First-principles data

Calculations on Pt3Ru2(10-11) surface (R-3m, #166) (film thickness 9.4 Å) with r2SCAN meta-GGA yield a surface energy of 2.43 J/m2.
With HSE03, we obtain for Cu2Ni3Co(100) surface (Pmn21, #31) (film thickness 4.9 Å) (remark: doubtful: it includes the strain energy of another functional's geometry) a surface energy of 1.73 J/m2.